Simulation summary

* bimolecular gas-phase exchange Ta(CH₃O)₅ + Si₂H₆ → TaH(CH₃O)₄ + CH₃OSiH₂SiH₃: ωB97M-V//ωB97X-D3(BJ) (remark: not checked against measurements) ΔH_rxn at 298 K 47.7 kJ mol⁻¹, Gibbs free energy of the products relative to the reactants at 100 °C and 1 bar 40.9 kJ mol⁻¹, Gibbs free energy of the products relative to the reactants at 200 °C and 1 bar 39.6 kJ mol⁻¹, Gibbs free energy of the products relative to the reactants at 300 °C and 1 bar 38.5 kJ mol⁻¹, Gibbs free energy of the products relative to the reactants at 400 °C and 1 bar 37.4 kJ mol⁻¹
* the gas-phase protolysis WH2(O)F2 + H2 → WH3(O)F + HF: ωB97M-V//ωB97X-D3(BJ) (remark: this method missed its lab check on transition metals' reaction enthalpies) ΔH_rxn at 298 K 79.2 kJ mol⁻¹, Gibbs free energy of the products relative to the reactants at 100 °C and 1 bar 70.9 kJ mol⁻¹, Gibbs free energy of the products relative to the reactants at 200 °C and 1 bar 69.0 kJ mol⁻¹, Gibbs free energy of the products relative to the reactants at 300 °C and 1 bar 67.3 kJ mol⁻¹, Gibbs free energy of the products relative to the reactants at 400 °C and 1 bar 65.7 kJ mol⁻¹
* the gas-phase ligand exchange Sc(C2H5)2Cl + Zn(C2H5)2 → Sc(C2H5)3 + Zn(C2H5)Cl: PW6B95-D3(BJ)//ωB97X-D3(BJ) (remark: not checked against measurements) ΔH_rxn at 298 K 75.9 kJ mol⁻¹
* homogeneous gas-phase protolytic reaction between HfHI₃ and H₂ producing HfH₂I₂ and HI: PBE0-D3(BJ)//ωB97X-D3(BJ) (remark: the same calculation in ωB97M-V missed its lab check on transition metals' reaction enthalpies) ΔH_rxn at 298 K 187.9 kJ mol⁻¹
* gas-phase oxidative insertion of Rh(Me-amd)(CO) into PH₃ to form RhH(Me-amd)(PH₂)(CO), Me-amd: N,N'-dimethylacetamidinate: ωB97M-V//ωB97X-D3(BJ) (remark: this method missed its lab check on transition metals' reaction enthalpies; the bond is only partly broken in the product) ΔH_rxn at 298 K -119.7 kJ mol⁻¹, Gibbs free energy of the products relative to the reactants at 100 °C and 1 bar -60.6 kJ mol⁻¹, Gibbs free energy of the products relative to the reactants at 200 °C and 1 bar -44.5 kJ mol⁻¹, Gibbs free energy of the products relative to the reactants at 300 °C and 1 bar -28.6 kJ mol⁻¹, Gibbs free energy of the products relative to the reactants at 400 °C and 1 bar -12.9 kJ mol⁻¹
* gas-phase Ir(hfac)(CO)₂ + SiH₂Cl₂ oxidative addition yielding IrH(SiHCl₂)(hfac)(CO)₂, hfac: hexafluoroacetylacetonate: PBE0-D3(BJ)//ωB97X-D3(BJ) (remark: the same calculation in ωB97M-V missed its lab check on transition metals' reaction enthalpies) ΔH_rxn at 298 K -54.8 kJ mol⁻¹
* abstraction AlH(CH₃)₂(g) + CF₃(g) → Al(CH₃)₂(g) + CHF₃(g): r²SCAN-D4//ωB97X-D3(BJ) ΔH_rxn at 298 K -79.5 kJ mol⁻¹
* gas-phase reaction Mo(cyclo[CH2CHCHCHCHCHCH])(CO)2 + Si(OH)3(Si(OH)3) → Mo(cyclo[CH2CHCHCHCHCHCH])(Si(OH)3)2(CO)2, second reactant: a molecular model of an oxygen vacancy, which is an Si-Si bond; surface modeled: silica: PW6B95-D3(BJ)//ωB97X-D3(BJ) (remark: not checked against measurements) ΔH_rxn at 298 K -160.9 kJ mol⁻¹
* gas-phase reaction HfCpCl3 + Si(OH)(NH2)3 → Hf(OSi(NH2)3)CpCl2 + HCl, second reactant: a molecular model of a silanol on nitride; surface modeled: silicon nitride: r²SCAN-D4//ωB97X-D3(BJ) (remark: not checked against measurements; the new group bends back onto the metal, which a surface may not allow) ΔH_rxn at 298 K -15.0 kJ mol⁻¹
* gas-phase reaction Ru(cymene) + Si(OH)4 → RuH(OSi(OH)3)(cymene), second reactant: a molecular model of a silanol, in a model with no Si-H; surface modeled: silica; cymene: p-cymene: ωB97M-V//ωB97X-D3(BJ) (ωB97X-V for some structures) (remark: not checked against measurements; the new group bends back onto the metal, which a surface may not allow) ΔH_rxn at 298 K -199.5 kJ mol⁻¹, Gibbs free energy of the products relative to the reactants at 100 °C and 1 bar -117.2 kJ mol⁻¹, Gibbs free energy of the products relative to the reactants at 200 °C and 1 bar -94.2 kJ mol⁻¹, Gibbs free energy of the products relative to the reactants at 300 °C and 1 bar -71.0 kJ mol⁻¹, Gibbs free energy of the products relative to the reactants at 400 °C and 1 bar -47.9 kJ mol⁻¹
* the gas-phase ligand exchange SiHCl(CH3)2 + BH3 → SiH2ClCH3 + BH2CH3: ωB97M-V//ωB97X-D3(BJ) (remark: not checked against measurements) ΔH_rxn at 298 K -3.2 kJ mol⁻¹, Gibbs free energy of the products relative to the reactants at 100 °C and 1 bar -11.5 kJ mol⁻¹, Gibbs free energy of the products relative to the reactants at 200 °C and 1 bar -13.6 kJ mol⁻¹, Gibbs free energy of the products relative to the reactants at 300 °C and 1 bar -15.7 kJ mol⁻¹, Gibbs free energy of the products relative to the reactants at 400 °C and 1 bar -17.6 kJ mol⁻¹
* the gas-phase abstraction W((CH3)3CN)2(N(CH3)2)2 + H → W(CH3C(CH2)(CH3)N)((CH3)3CN)(N(CH3)2)2 + H2: PBE0-D3(BJ)//ωB97X-D3(BJ) (remark: the same calculation in ωB97M-V missed its lab check on transition metals' reaction enthalpies) ΔH_rxn at 298 K -0.3 kJ mol⁻¹